Computed values

Q: What does DFT-r2SCAN give for neutral H at an interstitial site in ordered Sn0.5Ge0.25Si0.25 [P3m1, trigonal] (biaxially strained by -0.75% in the (0001) plane, supercell of 36 atoms, pure-element chemical potentials) (remark: doubtful: it includes the strain energy of another functional's geometry)?
A: The defect formation enthalpy ΔH_f is 1.14 eV.

Task: estimate the DFT-PBEsol result for neutral H at an interstitial site in Al2NP [R3m, rhombohedral] (28-atom cell, μ_i = μ_i(pure element)).
Answer: defect formation enthalpy ΔH_f 0.65 eV